According to SevenNet-l3i5+D3(BJ) (machine-learned potential), GaIn4P2Sb3 [R3m] (-1% equibiaxial strain in (0001)) has a volume of 29 Å³ per atom. At the r2SCAN level, Mg2TiCu [I4/mmm] shows a density of states within about 0.2 eV of the Fermi level of 0.557 states/eV per atom.